| Compound | Symmetry | System | Theory | Remark | Result |
|---|---|---|---|---|---|
| reaction Mo(CH2CHCH2)Cp(CO)2(g) + 5 NH3(g) → Mo(s) + CH2CCH2(g) + 5 HCN(g) + 2 CO(g) + 8 H2(g) | - | - | CCSD(T) with measured sublimation enthalpies | - | 298 K reaction enthalpy 10.26 eV |
| Co | Fm-3m | F trapped at a vacancy, ferromagnetic, vacancies in equilibrium, under 1 bar of F2, if no compound forms | RPBE | not checked against measurements | common logarithm of the equilibrium F-to-host atom ratio in solid solution at 100 °C -13.5; common logarithm of the equilibrium F-to-host atom ratio in solid solution at 400 °C -8.6; common logarithm of the equilibrium F-to-host atom ratio in solid solution at 800 °C -6.3 |
| CaSi | Cmcm | Si_Ca–V_Ca defect complex | PBEsol | the same calculation in r2SCAN missed its lab check on diffusion in compounds | effective defect formation energy in the stoichiometric compound at 300 °C 3.36 eV |
| OH-covered SiO2 (101) surface (α-cristobalite model) with 4.9 (Si-O)3Si-OH groups per nm² | - | etch step (*O)2(*S)SiF + HF(g) + H2O(g) → (*O)(*S)SiF2 + *OH + H2O(g) (HF breaking the Si-O back bond, with H2O as the proton's relay; S in place of one of the site's O neighbours), 1.63 nm² cell | HSE06-D3(BJ)//r²SCAN+rVV10 | r2SCAN+rVV10 missed its lab check on barriers | Ea from the adsorbed state 1.27 eV; energy of the TS referenced to the separated reactants 0.08 eV; Ea,rev (from the adsorbed products) 0.28 eV |
| reaction 2/11 Ir(s) + Zn(C2H5)2(g) → 1/11 Ir2Zn11(s) + 3/2 C(s) + 5/2 CH4(g) | - | - | RPBE//rev-vdW-DF2 | this method missed its lab check, putting depositions too far uphill | electronic energy of reaction -2.07 eV; ΔG_rxn (200 °C, each gas at 1 bar) -2.83 eV; ΔG_rxn (300 °C, each gas at 1 bar) -2.97 eV; ΔG_rxn (400 °C, each gas at 1 bar) -3.11 eV |
| the aqueous equilibrium [Pt(H2O)4]²⁺ + C2H2N3⁻ ⇌ [Pt(C2H3N3)(OH)(H2O)2]⁺ + H2O | - | ligand, in any protonation state: 1,2,4-triazole | r²SCAN-D4/SMD//B3LYP-D4 with 12 explicit outer waters | the same calculation in ωB97M-V/SMD missed its lab check; the method's mean absolute error on like measurements is 1.9 log units | log10 of the stability constant at 25 °C 18.3 |
| C(CH3)(SiH)CHCHCHCH ring adsorbed on the silicon-terminated (210) face of HfSi (axes ordered b < c < a) | - | - | RPBE//rev-vdW-DF2 | the same calculation in rev-vdW-DF2 missed its lab check | formation energy relative to CH4(g), SiH4(g) and H2(g) 7.26 eV |
| hydroxylated monoclinic ZrO2(-111), with 4.5 bridging OH per nm² | - | reaction [C5H13O2Si]* + HfCl4 → Cl* + [C5H13O2Si]HfCl3* at a full inhibitor layer of trimethoxy(propyl)silane (bound by Si(nPr)(OMe)3 + H* → SiC5H13O2* + CH4O; 2.3 per nm²), less one molecule per cell,, 1.33 nm² cell | r²SCAN+rVV10 | - | interatomic distance between the reacting hafnium and oxygen atoms at the transition state 2.78 angstrom; interatomic distance between the reacting chlorine and zirconium atoms at the transition state 3.75 angstrom; interatomic distance between the reacting hafnium and chlorine atoms at the transition state 2.43 angstrom |
| single gas-phase pair of neutral Fe and Hf atoms | - | lowest electronic state found, relative to the separate atoms | scalar-relativistic CCSD(T) | not checked against measurements; lacks spin-orbit coupling, which matters here | interaction potential at an internuclear distance of 1 Å 117.9 eV; interaction potential at an internuclear distance of 1.4 Å 10.03 eV; interaction potential at an internuclear distance of 1.6 Å 0.958 eV |
| tetragonal (P42/nmc) Hf0.5Zr0.5O2 | - | clamped to the polar phase's (001) plane at 0% biaxial strain, in its own lowest orientation, one quasi-random Hf16Zr16O64 cell | HSE06 on r²SCAN+rVV10 geometries | the same calculation in r2SCAN+rVV10 missed its lab check | energy relative to the polar o-phase (Pca2_1) film 58.5 meV per formula unit |
| bare Ru(0001) surface | - | Co atom (bonded to 7 C, and to 2 Ru of the surface) of intact adsorbed CoCp(CO)2, coverage 0.99 per nm² | PBEsol ΔSCF on r²SCAN+rVV10 geometries | not checked against measurements; at best metastable, as a reacted form is lower; less sure for a transition metal in a compound | core-level Co 2p3/2 binding-energy shift (relative to Co bonded to 7 C in gaseous CoCp(CO)2, after adding the adsorbate-free surface's work function) -2.14 eV |
| N on O's site in amorphous InGaZnO4 | - | at an O site originally bonded to Zn at 1.97 Å, In at 2.06 Å, In at 2.20 Å, In at 2.21 Å, Fermi level at the conduction band minimum, against ½N2 and ½O2 | HSE06 (relaxed in HSE06) | a learned potential made the glass; not checked against measurements, and a related check on crystals missed; one site in one model | energy of formation for charge state +1 6.64 eV; energy of formation for charge state 0 4.92 eV; energy of formation for charge state -1 3.75 eV |
| gaseous CHClI2 | - | name: chlorodiiodomethane | ωB97M-V//ωB97X-D3(BJ) | - | I 5p character of the orbital vacated on vertical ionization 98 %; root-mean-square radius of the orbital emptied on vertical ionisation 2.3 angstrom |
| NH2/NH3-terminated AlN(0001) (75%/25% of top-layer Al sites) after N-H* + MoF6 → N-MoF5* + HF | - | H2 adsorbed, 1.00 nm² cell | rev-vdW-DF2//r²SCAN+rVV10 | not checked against measurements; the polar slab has an unscreened field; the precursor's own reaction is doubtful; the reference surface relaxed to a lower form | molecular adsorption energy, E(surface + molecule) − E(surface) − E(molecule) -0.09 eV |
| molybdenite (MoS2) | P63/mmc | Br on the S site (Br_S) | HSE06 | this method missed its lab check on levels | emission FWHM at 300 K for hole capture in charge state 0 0.25 eV |
| pristine NiAl(110) | - | surface Al atom (bonded to 6 Ni and 4 Al, and to Cl of the adsorbate; level with the adsorbate-free surface's top heavy atom) beside reacted SiHCl3 (split into Cl2HSi (on Ni) and Cl (on Al and Ni)), coverage 1.08 per nm² | r²SCAN+rVV10 | other products may be lower | shortest Al–Ni bond length 2.42 angstrom; longest Al–Ni bond length 2.60 angstrom; length of the shortest aluminum–aluminum bond 2.82 angstrom; max. Al-Al bond distance 2.97 angstrom; Al(surface)-Cl(adsorbate) bond distance 2.31 angstrom |
| Ge-H cleavage reaction between F⁻(aq) and the GeH(SiH3)(OH)-H cluster model of SiGe | - | 3 further explicit waters, etchant at 1 mol/L, associative path | LC-ωPBE-D3(BJ)/SMD//B3LYP-D4 | this method missed its lab check; no saddle was found, so a constrained structure stands in for it | ΔG‡(TS1) vs. separated reactants (Ge–F formation, 25 °C) 67.6 kJ/mol; Gibbs free energy change ΔG on going from the separated reactants to the second TS (Ge–H scission) at 25 °C 158.9 kJ/mol |
| Ta in place of Li at the 180° domain wall on (11-20) in R3c LiTaO3 | - | the Y wall, charge +4, defect at (0.25, 0.25, 0.25) of the non-polar parent's rhombohedral cell, one defect per 81 Å² of wall | LDA on r²SCAN+rVV10 geometries | not checked against measurements | clean-wall barrier for an equal wall area 0.126 eV |
| pristine Cu(111) | - | reaction [C2H5O]* + MoO2Cl2 → Cl* + [C2H5O]MoO2Cl at a full inhibitor layer of ethanol (bound by EtOH → C2H5O* + ½ H2; 4.7 per nm²), 1.48 nm² cell | r²SCAN+rVV10 | not checked against measurements | adsorbed-product state energy with respect to the isolated reactants -1.49 eV; ΔEr for non-interacting reactants going to non-interacting products -0.61 eV |
| gas-phase dissociative ionization e⁻ + InMe2(NMe3) → InMe(NMe3) + CH3⁺ + 2 e⁻ | - | - | ωB97M-V//ωB97X-D3(BJ) | not checked against measurements | minimum energy thermochemically required for the reaction at 0 K 11.07 eV |
| amorphous In-Zn oxide (In:Zn = 2:1) | - | O atom (neighbours Zn at 2.01 Å (which has 4 O), In at 2.09 Å (3 O), In at 2.19 Å (5 O), In at 2.40 Å (6 O); 4.26 Å from the defect) at an O vacancy (charge +1; the missing O was bonded to 1 In and 3 Zn; nearest metals Zn at 1.9 Å, Zn at 2.4 Å, In at 2.4 Å, Zn at 2.5 Å and In at 3.3 Å) | LAK on r²SCAN geometries | a learned potential made the glass; this form is never the stable one in HSE06 | local s spin magnetization inside the PAW sphere 0.004 electrons; atomic p spin population (PAW sphere) 0.060 electrons |
| CdZrO3 in its perovskite form | - | stress-free, space group R3c, pseudocubic axes a ≤ b ≤ c | r²SCAN+rVV10 | this method missed its lab check | soft-mode wavenumber along a 116 cm-1; polar soft-mode frequency ωSM along b 116 cm-1; ω_soft (E ∥ c) 116 cm-1; ratio of the soft-mode dielectric strength to the ionic permittivity along a 0.10; relative contribution of the soft mode to the lattice dielectric constant along b 0.10; soft-mode share of the c-axis lattice permittivity 0.11 |
| Pt2Mo3N | P4132 | r2SCAN structure | PBEsol | - | vF (Fermi-surface average) 2.08 ×10⁵ m/s |
| the gas-phase dissociative electron attachment e⁻ + TaF4(OSiMe3) → TaF4 + OSiMe3⁻ | - | - | B2GP-PLYP-D3(BJ)//ωB97X-D3(BJ) | not checked against measurements | minimum energy thermochemically required for the reaction at 0 K 2.72 eV |
| Al3Sc(111) slab with Al/Sc termination carrying adsorbed Al(CH3CH(CH2)CH3)Cl2 | - | - | optB88-vdW//rev-vdW-DF2 | the same calculation in rev-vdW-DF2 missed its lab check on binding energies | harmonic Gibbs free energy of adsorption at 10 Pa and 200 °C -0.60 eV; harmonic Gibbs free energy of adsorption at 10 Pa and 300 °C -0.32 eV; harmonic Gibbs free energy of adsorption at 10 Pa and 400 °C -0.05 eV |
| gaseous Hf(NHtBu)4 | - | - | PBE0-D3(BJ) | - | permanent electric dipole moment 0.00 D; HOMO energy, E_HOMO -6.05 eV; theoretical ΔE_HOMO-LUMO 5.69 eV; ZPE 1441.9 kJ/mol; standard-state entropy at 298 K 782 J/(mol K); harmonic frequency of the strongest IR band 1252 cm-1 |
| F⁻-promoted hydrolytic cleavage of the Si–N bond of Si(OH)3-NH2 (a cluster representing silicon nitride) in water | - | 3 further explicit waters, etchant at 1 mol/L, associative path | B3LYP-D4/C-PCM | this method missed its lab check; a lower path may exist; ωB97M-V's Si-N barriers are far below those from measured etch rates | free energy difference at 25 °C between the two points that fix the ωB97M-V barrier (upper minus lower) 59.1 kJ/mol |
| a-Si3N4 with 4.3 NH2/nm² and 4.3 NH/nm² | - | reaction N-H* + SiHCl3 → N-SiHCl2* + HCl, 1.16 nm² cell, gas at 10 Pa | transition-state theory on rev-vdW-DF2//r²SCAN+rVV10 | this method missed its lab check on sticking probabilities; its edge-sharing tetrahedra may be unusually reactive; one patch of a glass that a learned potential made; the adsorbed by-product has given its proton to another atom; the slab has a lower form | log10 of the rate constant of the reverse reaction in s⁻¹ at 250 °C 8.0 |
| dissociation of an isolated GaF2 molecule into GaF and F⁻ upon capture of a free electron | - | - | PBE0-D3(BJ)//ωB97X-D3(BJ) | not checked against measurements | minimum energy thermochemically required for the reaction at 0 K -0.34 eV |
| gas-phase dissociation GeH2(thf) → GeH(thf) + H | - | thf: tetrahydrofuran | ωB97M-V//ωB97X-D3(BJ) | not checked against measurements | dissociation energy at 0 K 3.01 eV |
| NiNbAs | Pnma | r2SCAN structure, axes b < a < c | r²SCAN+SOC | - | ballistic conductance per unit area across the (001) plane 0.153 ×10¹⁵ S/m²; ballistic conductance per unit area across the (100) plane 0.145 ×10¹⁵ S/m²; ballistic conductance per unit area across the (010) plane 0.143 ×10¹⁵ S/m²; ballistic conductance per unit area across the (110) plane 0.146 ×10¹⁵ S/m²; ballistic conductance per unit area across the (101) plane 0.156 ×10¹⁵ S/m²; ballistic conductance per unit area across the (011) plane 0.146 ×10¹⁵ S/m² |
| (001)-oriented SrRuO3/P4mm-BaTiO3/SrRuO3 heterostructure with SrO-terminated electrodes under short-circuit boundary conditions | - | 17 cation planes thick, ending in TiO2, at -3% biaxial strain, cubic perovskite SrRuO3 strained to fit the film, abrupt single-domain model, at the interface that the polarization points toward | r²SCAN+rVV10 | not checked against measurements | areal density of Ti(film)–Sr(electrode) contacts 27.0 per nm²; minimum d(Ti–Sr) across the interface (film Ti, electrode Sr) 3.36 angstrom; mean contact distance between the film's titanium and the electrode's strontium atoms 3.36 angstrom; areal density of Ba(film)–Sr(electrode) contacts 6.8 per nm²; minimum d(Ba–Sr) across the interface (film Ba, electrode Sr) 4.14 angstrom; mean contact distance between the film's barium and the electrode's strontium atoms 4.14 angstrom |